Calculated properties

formula & symmetry & system & method & remark & result \\
\hline
cubic MgO (magnesia) & Fm3̄m, cubic & Mg PKA, single 56.3 eV recoil event, 6 O nearest neighbours, 184-atom supercell at 0 K, initial velocity ~3° from [211] and 37° from the vector to one of those neighbours, aimed to miss the O atom 3.5 Å ahead by 1.1 Å & r²SCAN molecular dynamics & - & distance of the struck atom from its site (at 3.19 fs) 0.67 Å; distance of the struck atom from its site (at 4.81 fs) 0.99 Å; distance of the struck atom from its site (at 7.05 fs) 1.42 Å; distance of the struck atom from its site (at 10.08 fs) 1.94 Å; distance of the struck atom from its site (at 15.51 fs) 2.70 Å; distance of the struck atom from its site (at 22.87 fs) 3.10 Å \\
Ta(CH₃)₃Cl adspecies on the Al termination of Al₃Ta(110) & - & - & rev-vdW-DF2 & this method missed its lab check & formation energy (against Ta(s), CH4(g), HCl(g) and H2(g)) 0.12 eV \\
Ge (germanium) & - & Rh at a substitutional site, total spin moment of 0 μB in the +1 charge state and 1 μB in the 0 charge state & HISS + one-dimensional multiphonon theory with HSE06 coupling & the carrier changes its orbital on the way; from an extrapolated curve; other routes probably dominate; such values missed their lab check badly, and real capture can be far faster & direct multiphonon capture cross-section at 300 K (electron capture at charge +1) 1.7e-23 cm² \\
(Sr, Sn)-codoped w-GaN with Sr on 12.5% and Sn on 12.5% of cation sites & - & zero external stress, random alloy modelled by one Ga₃₆Sr₆Sn₆N₄₈ SQS & r²SCAN+rVV10 & not checked against measurements & lattice constant a 3.319 Å; lattice constant c 5.347 Å \\